First-principles data

[HSE06] Ru2AuAl3 (space group P4/mmm), on the lattice of Ru2CuAl3: calculated band-gap energy = 0.0 eV
[HSE06] Ti4Ni4In2BiSb (space group I-4, no. 82), under biaxial strain of -1.5% in the (001) plane: strain component in the direction normal to (001) = 1.172 %
[SOGGA] W3Te4 (space group P6_3/m, no. 176), uniaxial strain ε = -3% along [1-100]: volume per atom = 23 Å³/atom
[PET-OMat-S (machine-learned potential)] K2AuCoO4 (space group Pm): volume per atom = 20 Å³/atom
[G0W0+BSE] KInC2O6 (space group R-3, no. 148), under biaxial strain of +1.6% in the (0001) plane: binding energy of the first direct exciton = 1.792 eV, E_opt (first bright exciton) = 6.754 eV, refractive index at 589 nm including excitonic effects = 1.638
[PET-MAD-S 1.6 (machine-learned potential)] TaIr2Cu (space group I4/mmm), -1.6% biaxial strain in the (001) plane (remark: without LO-TO splitting): ω_max(Γ) = 185 cm^-1
[r2SCAN] Sc2CuSi2 (space group P4/mbm, no. 127): volume per atom = 17 Å³/atom
[bond-order (force field)] SC16 GaAs (space group Pa-3, no. 205): lowest zone-center optical phonon frequency (negative if imaginary) = -77.28 cm^-1
[EAM (force field)] Fe3Pb (space group P6_3/mmc, no. 194): volume per atom = 16 Å³/atom
[PBEsol] M'-YTaO4 (space group P2/c, no. 13), sheared by +3% between the [010] and [100] axes: energy relative to the unstrained structure = 2.476 meV atom⁻¹, shearing stress = 2.183 GPa
[r2SCAN] thortveitite-type Sc2Ge2O7 (space group C2/m), -1.5% biaxial strain in the (100) plane: lattice constant a = 6.646 Å, unit cell dimension b = 8.570 Å, lattice parameter c = 4.847 Å, crystallographic density Dx = 4.269 g cm⁻³, average nearest-neighbor distance ⟨dNN⟩ = 1.800 Å, shortest bond length from Sc to its first coordination sphere = 2.076 Å
[PET-MAD-S 1.6 (machine-learned potential)] ordered AgAl0.5In0.5 (space group R3m, no. 160): lowest zone-center optical phonon frequency (negative if imaginary) = 76.37 cm^-1
[PBEsol] Pb3CdSe4 (space group C2/m, no. 12), under biaxial strain of -2.25% in the (010) plane: energy relative to the unstrained structure = 8.033 meV atom⁻¹, average in-plane stress (σxx + σyy)/2 (tensile > 0) = -2.192 GPa
[PET-OMat-S+D3(BJ) (machine-learned potential)] CrN2 (space group P-6m2): lowest zone-center optical phonon frequency (negative if imaginary) = 620.1 cm^-1
[optB88-vdW] PtPdSe4 (space group P2_1/c, no. 14), under biaxial strain of +4.5% in the (001) plane (remark: doubtful: it relaxed to a cell whose proportions differ from the given one's by over 8%): energy relative to the unstrained structure = 18.32 meV atom⁻¹, average in-plane stress (σxx + σyy)/2 (tensile > 0) = 0.764 GPa
[HSE06] Al2In3NAs4 (space group Cm, no. 8): volume per atom = 23 Å³/atom